At the r²SCAN+rVV10 level, a C atom (in C6H18N3O3Zr; bonded to 3 H and N; one of 5 alike) of the adsorbed product of the step O-Zr(NMe2)3* + O3 → O-Zr(NMe2)2(NMeCH2-OOOH)* (earlier: Zr(NMe2)4 binds at O-H and loses NMe2 as HNMe2) on OH-terminated α-cristobalite SiO2(101) bearing 4.9 single Si–OH groups per square nanometer (adsorbate coverage of 0.61 per nm²) (remark: the product may have lower forms) shows a shortest C–H bond length of 1.09 angstrom, a longest C–H bond length of 1.10 angstrom, a C–N bond length of 1.47 angstrom and a z − z(top heavy atom of the adsorbate-free surface) of 2.9 angstrom.
According to r²SCAN+rVV10, a C atom (bonded to 2 H, C and Ru) of intact adsorbed RuCpEt(CO)2 on hydroxylated m-HfO2(-111) with terminal and bridging OH coverages of 2.3 and 2.3 nm⁻² (adsorbate coverage of 0.76 per nm²) has a shortest C–H bond length of 1.09 angstrom, a longest C–H bond length of 1.10 angstrom, a bond length d(C-C) of 1.52 angstrom, a C–Ru bond length of 2.16 angstrom and a z − z(top heavy atom of the adsorbate-free surface) of 1.2 angstrom.
According to r²SCAN+rVV10, a C atom (in C3H9Si; bonded to 3 H and Si; C-Si 1.86 Å; one of 2 alike) of reacted SiMe3Cl (split into C3H9Si (on O) and Cl (on Zn)) on pristine (10-10)-oriented slab of wurtzite-phase ZnO (adsorbate coverage of 0.75 per nm²) (remark: other products may be lower) has a shortest C–H bond length of 1.09 angstrom, a longest C–H bond length of 1.10 angstrom and a z − z(top heavy atom of the adsorbate-free surface) of 2.5 angstrom.
According to r²SCAN+rVV10, a C atom (bonded to 3 H and C; one of 2 alike) of intact adsorbed HNEt2 on pristine copper (111) substrate (adsorbate coverage of 1.14 per nm²) has a shortest C–H bond length of 1.09 angstrom, a longest C–H bond length of 1.10 angstrom, a bond length d(C-C) of 1.51 angstrom and a z − z(top heavy atom of the adsorbate-free surface) of 3.2 angstrom.